Simulation summary

bare Ge(100), with buckled dimers (p(2×2)), surface Ge atom (bonded to 3 Ge, and to O of the adsorbate; 0.5 Å below the adsorbate-free surface's top heavy atom) beside the adsorbed product of the step MoO2Cl2 → MoO2Cl* + Cl*, coverage 0.78 per nm² by r²SCAN+rVV10 (remark: the product may have lower forms) → shortest Ge-Ge bond distance 2.49 Å, max. Ge-Ge bond distance 2.58 Å, d(Ge–O_ads) 1.89 Å